DFT results

NbWSiC3 (space group P3m1)
functional: r2SCAN+SOC
E_f: 0.2 eV atom⁻¹

LaHCl2 (space group R3m)
functional: PBEsol+D3
E_f: -2.0 eV atom⁻¹